{"compound": "ordered TiGe0.25Si1.75", "space_group": "No. 24", "method": "r2SCAN", "ρ [g/cc]": 4.49, "energy relative to competing phases [meV atom⁻¹]": 45, "E_coh [eV/atom]": 5.11, "total DOS at the Fermi energy [per eV per atom]": 0.36}
{"compound": "MnFeCl4", "space_group": "R-3m", "method": "r²SCAN+U+rVV10", "ρ [g/cc]": 3.15, "energy relative to competing phases [meV atom⁻¹]": 3}
{"compound": "ZnCu2Zr3", "space_group": "No. 227", "method": "r2SCAN", "ρ [g/cc]": 7.43, "energy relative to competing phases [meV atom⁻¹]": 57, "E_coh [eV/atom]": 4.54, "total DOS at the Fermi energy [per eV per atom]": 1.02}
{"compound": "WCdMg2O6", "space_group": "No. 4", "method": "r2SCAN", "ρ [g/cc]": 6.77, "energy relative to competing phases [meV atom⁻¹]": 51, "E_coh [eV/atom]": 5.34}
{"compound": "La5As4S", "space_group": "Immm", "method": "r2SCAN", "ρ [g/cc]": 5.89, "energy relative to competing phases [meV atom⁻¹]": 4, "E_coh [eV/atom]": 5.39, "total DOS at the Fermi energy [per eV per atom]": 0.24}
{"compound": "TiCuTlS3", "space_group": "No. 63", "method": "r²SCAN+rVV10", "ρ [g/cc]": 5.83, "energy relative to competing phases [meV atom⁻¹]": 6, "E_coh [eV/atom]": 4.44}
{"compound": "Al4FeMn", "space_group": "No. 123", "method": "r²SCAN+rVV10", "ρ [g/cc]": 4.58, "energy relative to competing phases [meV atom⁻¹]": 36, "E_coh [eV/atom]": 4.13, "total DOS at the Fermi energy [per eV per atom]": 0.21}
{"compound": "ordered HgTe0.8S0.2", "space_group": "No. 160", "method": "r2SCAN", "ρ [g/cc]": 7.67, "energy relative to competing phases [meV atom⁻¹]": 32, "E_coh [eV/atom]": 1.61, "total DOS at the Fermi energy [per eV per atom]": 0.02}
{"compound": "SnMnCaO4", "space_group": "No. 74", "method": "r²SCAN+U", "ρ [g/cc]": 4.81, "energy relative to competing phases [meV atom⁻¹]": 52}
{"compound": "Mo2SbS2", "space_group": "P21/m", "method": "r2SCAN", "ρ [g/cc]": 6.53, "energy relative to competing phases [meV atom⁻¹]": -7, "E_coh [eV/atom]": 4.55, "total DOS at the Fermi energy [per eV per atom]": 0.36}
{"compound": "ZnCu2SiTe3S", "space_group": "No. 1", "method": "r²SCAN+rVV10", "ρ [g/cc]": 5.54, "energy relative to competing phases [meV atom⁻¹]": 42, "E_coh [eV/atom]": 3.46}
{"compound": "Ba3P14", "space_group": "P21/c", "method": "r2SCAN", "ρ [g/cc]": 3.18, "energy relative to competing phases [meV atom⁻¹]": -19, "E_coh [eV/atom]": 3.78}
{"compound": "Ga3Ba4Si", "space_group": "No. 25", "method": "optB86b-vdW", "ρ [g/cc]": 4.89, "energy relative to competing phases [meV atom⁻¹]": 40, "total DOS at the Fermi energy [per eV per atom]": 1.20}
{"compound": "Sc6CN2", "space_group": "C2/m", "method": "r2SCAN", "ρ [g/cc]": 3.47, "energy relative to competing phases [meV atom⁻¹]": 22, "E_coh [eV/atom]": 5.75, "total DOS at the Fermi energy [per eV per atom]": 0.54}
{"compound": "In3GaO6", "space_group": "Ia-3", "method": "r2SCAN", "ρ [g/cc]": 6.90, "energy relative to competing phases [meV atom⁻¹]": 37, "E_coh [eV/atom]": 4.56}
{"compound": "Zr2BaO5", "space_group": "No. 63", "method": "r2SCAN", "ρ [g/cc]": 5.44, "energy relative to competing phases [meV atom⁻¹]": 85, "E_coh [eV/atom]": 7.02}
{"compound": "ordered Mg0.5Hg0.5Te", "space_group": "No. 160", "method": "r2SCAN", "ρ [g/cc]": 5.74, "energy relative to competing phases [meV atom⁻¹]": 10}
{"compound": "Sr4LaTe5", "space_group": "I4/mmm", "method": "r²SCAN+rVV10", "ρ [g/cc]": 5.19, "energy relative to competing phases [meV atom⁻¹]": 19, "E_coh [eV/atom]": 4.43, "total DOS at the Fermi energy [per eV per atom]": 0.21}
{"compound": "trigonal Y2O2S", "method": "r2SCAN", "ρ [g/cc]": 4.88, "energy relative to competing phases [meV atom⁻¹]": -103, "E_coh [eV/atom]": 6.88, "measured": "density 4.89 g/cm³ (hexagonal)"}
{"compound": "BaLa4Cu4FeO13", "space_group": "P4/m", "method": "r2SCAN", "ρ [g/cc]": 6.96, "energy relative to competing phases [meV atom⁻¹]": -13, "E_coh [eV/atom]": 5.65, "total DOS at the Fermi energy [per eV per atom]": 0.19}
{"compound": "GaCr(BO3)2", "space_group": "R-3", "method": "r²SCAN+U", "ρ [g/cc]": 4.61, "energy relative to competing phases [meV atom⁻¹]": 0}
{"compound": "Mg2Cd3Se5", "space_group": "I-4m2", "method": "r²SCAN+rVV10", "ρ [g/cc]": 4.73, "energy relative to competing phases [meV atom⁻¹]": 12, "E_coh [eV/atom]": 3.13}
{"compound": "VCo4Be3", "space_group": "P4/mmm", "method": "r2SCAN", "ρ [g/cc]": 7.04, "energy relative to competing phases [meV atom⁻¹]": -20, "E_coh [eV/atom]": 4.63, "total DOS at the Fermi energy [per eV per atom]": 0.27}
{"compound": "HgY2Te", "space_group": "No. 63", "method": "r2SCAN", "ρ [g/cc]": 7.52, "energy relative to competing phases [meV atom⁻¹]": -1, "E_coh [eV/atom]": 3.83, "total DOS at the Fermi energy [per eV per atom]": 0.59}
{"compound": "cubic K2LiAlF6", "space_group": "Fm-3m", "method": "r²SCAN+rVV10", "ρ [g/cc]": 3.20, "energy relative to competing phases [meV atom⁻¹]": -40, "E_coh [eV/atom]": 4.78, "measured": "K2LiAlF6 (high-temperature form, P3m1): density 2.996 g/cm³ (single crystal, directly measured density)"}
{"compound": "Ti2Si2O7", "space_group": "No. 12", "method": "r²SCAN+rVV10", "ρ [g/cc]": 3.63, "energy relative to competing phases [meV atom⁻¹]": 45, "E_coh [eV/atom]": 6.68}
{"compound": "RhMnSi", "space_group": "No. 62", "method": "r2SCAN", "ρ [g/cc]": 7.40, "energy relative to competing phases [meV atom⁻¹]": -86, "E_coh [eV/atom]": 5.17, "total DOS at the Fermi energy [per eV per atom]": 0.26}
{"compound": "BeCdSe2", "space_group": "No. 33", "method": "r2SCAN", "ρ [g/cc]": 5.22, "energy relative to competing phases [meV atom⁻¹]": 25, "E_coh [eV/atom]": 3.31}
{"compound": "Mn4FeGe", "space_group": "Cmmm", "method": "r2SCAN", "ρ [g/cc]": 7.22, "energy relative to competing phases [meV atom⁻¹]": 26, "E_coh [eV/atom]": 3.66, "total DOS at the Fermi energy [per eV per atom]": 0.57}
{"compound": "GaCu3", "space_group": "No. 194", "method": "r2SCAN", "ρ [g/cc]": 8.92, "energy relative to competing phases [meV atom⁻¹]": -4, "E_coh [eV/atom]": 3.73, "total DOS at the Fermi energy [per eV per atom]": 0.30}
{"compound": "Nb2HfC2", "space_group": "No. 166", "method": "r2SCAN", "ρ [g/cc]": 9.59, "energy relative to competing phases [meV atom⁻¹]": 8, "total DOS at the Fermi energy [per eV per atom]": 0.22}
{"compound": "Bi2ZnTi4", "space_group": "No. 140", "method": "PBEsol", "ρ [g/cc]": 8.38, "energy relative to competing phases [meV atom⁻¹]": 44, "total DOS at the Fermi energy [per eV per atom]": 1.35}